First-principles data

Q: What does ωB97M-V//ωB97X-D3(BJ) give for gaseous Nb(O)Et3 (name: triethyloxoniobium)?
A: The energy change of the cation on relaxation from the neutral geometry (with rearrangement) is -1.43 eV and the E(anion, optimized) − E(anion, neutral geometry) is -0.56 eV.